gaseous IrF5 by PBE0-D3(BJ) → shortest Ir-F bond length (center to ligand) 1.818 Å, upper end of the range of central Ir to ligand F distances 1.877 Å, central Ir atomic charge from intrinsic atomic orbitals 2.22 e, Bader charge of the central Ir atom 2.49 e
gaseous IrF3(OH)⁻, triplet, anion of: trifluoro(hydroxo)iridium by ωB97X-D3(BJ) → shortest center-to-ligand Ir-F distance 1.925 Å, max. central atom-ligand distance d(Ir-F) 1.944 Å, iridium–oxygen distance 1.909 Å, minimum F-Ir-F angle 90 degrees, largest F–Ir–F bond angle 177 degrees, smallest F–Ir–O bond angle 87 degrees
gaseous IrF3 by PBE0-D3(BJ) → shortest Ir-F bond length (center to ligand) 1.830 Å, upper end of the range of central Ir to ligand F distances 1.843 Å, central Ir atomic charge from intrinsic atomic orbitals 1.41 e, Bader charge of the central Ir atom 1.62 e